First-principles data

r²SCAN+rVV10 gives Ag5AuCl12 (P-1) a formation enthalpy of -0.56 eV atom⁻¹.